{"formula": "NbW2S4Se2", "sg": "Cm", "xc": "r2SCAN+D3(BJ)", "lattice constant a [angstrom]": 12.47, "unit-cell edge length b [angstrom]": 3.274, "c lattice constant [angstrom]": 9.796}
{"formula": "Pb₆S₅Se", "sg": "P-3m1", "case": "(10-10) slab, 7.3 Å film", "xc": "DFT-HSE06", "E_vac − E_CBM [eV]": 3.98}
{"formula": "Ga₂PdPt₅", "sg": "I4/mmm", "xc": "DFT-PBE", "density ρ [g/cm^3]": 16.61, "nearest-neighbor distance averaged over all atoms [angstrom]": 2.782, "lattice constant a [angstrom]": 5.577, "c lattice constant [angstrom]": 7.852, "average distance from Pt to its 12 nearest neighbors [angstrom]": 2.784, "average distance from Pd to its 12 nearest neighbors [angstrom]": 2.784}
{"formula": "nickel monosulfide", "sg": "P4₂/mmc", "case": "neutral Hᵢ center, 32-atom cell, S-rich", "xc": "PET-OMAD-S (machine-learned potential)", "ΔEf [eV]": -0.12}
{"formula": "zinc-blende gallium(III) antimonide", "sg": "F-43m", "case": "neutral Ga_{Sb} center, 32-atom cell", "xc": "rVV10", "computed energy gap between occupied and unoccupied states [eV]": 0.000}
{"formula": "CGe₃Si₂", "sg": "P3m1", "case": "neutral Si_{C} center, 24-atom cell", "xc": "DFT-PBEsol", "density of states within about 0.4 eV of the Fermi energy [states/eV per atom]": 0.130}
{"formula": "rock-salt zirconium mononitride", "case": "W_{Zr} center, 1 in 16", "xc": "DFT-PBEsol", "lattice constant a [angstrom]": 4.537, "⟨d⟩ from the doped site to its 6 NNs [angstrom]": 2.253, "relative change in mean atomic volume [%]": -1.175}
{"formula": "SrHfO3", "sg": "Pnma", "case": "neutral Hf vacancy, 40-atom cell", "xc": "DFT-r2SCAN", "average outward displacement of the defect's nearest neighbors [angstrom]": 0.105, "maximum host-atom displacement [angstrom]": 0.354}
{"formula": "cadmium germanium diphosphide", "sg": "R3m", "case": "In_{Ge} center, 1 in 7", "xc": "rev-vdW-DF2", "remark": "doubtful: it includes the strain energy of another functional's geometry", "substitutional energy [eV]": -0.57}
{"formula": "rutile stannic oxide", "case": "(001) slab, 8.0 Å film", "lab value": "SnO2 (P42/mnm): ionisation energy = 7.9 eV", "xc": "DFT-r2SCAN", "VBM depth below vacuum [eV]": 6.72}
{"formula": "elemental iron", "case": "film, in (111) orientation,, about 8 Å thick, with Co for the outermost Fe", "xc": "WC", "density of states within about 0.2 eV of the Fermi energy [states/eV per atom]": 1.569, "spin polarization near the Fermi level [%]": 10.31, "max. atomic spin moment ms [μB]": 1.482}
{"formula": "SeTeW", "sg": "P-3m1", "case": "freestanding sheet, 4 layers", "xc": "SCAN", "E_vac − E_CBM [eV]": 3.46}
{"formula": "ordered AlAs₀.₂₅P₀.₇₅", "sg": "P-43m", "xc": "DFT (LDA)", "remark": "doubtful", "static k value": 10.7}
{"formula": "CrSi2-type niobium digermanide", "case": "(0001) slab, 9.1 Å film", "xc": "DFT-r2SCAN", "density of states within about 0.2 eV of the Fermi energy [states/eV per atom]": 0.814}
{"formula": "tantalum monocarbide", "sg": "P6₃/mmc", "case": "(11-20) slab, 5.6 Å film", "lab value": "TaC (phase not stated): mean surface energy = 1.29 J/m² (1373 K)", "xc": "DFT-PBEsol", "remark": "doubtful: it includes the strain energy of another functional's geometry", "surface energy [J/m2]": 2.59}
{"formula": "ordered Sn₀.₅Si₀.₅O₂", "sg": "I4₁md", "xc": "DFT-PBEsol", "directionally averaged hole effective mass (harmonic mean) [m_e]": 1.370}
{"formula": "ordered W₀.₅Mo₀.₅SSe", "sg": "Pm", "xc": "rev-vdW-DF2", "formation energy [eV atom⁻¹]": -0.81}
{"formula": "nickel monoboride", "sg": "Cmcm", "case": "neutral Va_{Ni} center, 24-atom cell", "xc": "DFT-PBEsol", "density of states within about 0.4 eV of the Fermi energy [states/eV per atom]": 0.320}
{"formula": "CoCuPt₂", "sg": "Pmmm", "case": "(110) slab, 8.6 Å film", "xc": "revPBE", "remark": "doubtful", "spin polarization near the Fermi level [%]": -51.29}
{"formula": "In2GaAsSb2", "sg": "Pmn21", "case": "neutral In vacancy (next to 3 As and 1 Sb), 24-atom cell, from the pure elements", "xc": "SCAN", "remark": "doubtful: it includes the strain energy of another functional's geometry", "ΔEf [eV]": 3.04}
{"formula": "Br₆CeLa", "sg": "P-6", "case": "S_{Br} center (next to 8 Br, 1 Ce and 2 La), 16.7% S", "xc": "DFT-PBE", "c lattice constant [angstrom]": 4.464, "⟨d⟩ from the doped site to its 11 NNs [angstrom]": 3.368, "relative change in mean atomic volume [%]": -5.547}
{"formula": "C₂HfSi", "sg": "P3m1", "xc": "DFT-PBEsol", "computed electronic band gap [eV]": 0.82}
{"formula": "TlGaSeTe", "sg": "R3m", "case": "sheet, 1 layer", "xc": "MACE-MPA-0+D3(BJ) (machine-learned potential)", "cleavage energy Ecl [J/m2]": 0.44}
{"formula": "indium metal", "case": "film, in (001) orientation,, about 11 Å thick, with Cu for the outermost In", "xc": "DFT-PBEsol", "work function [eV]": 4.09}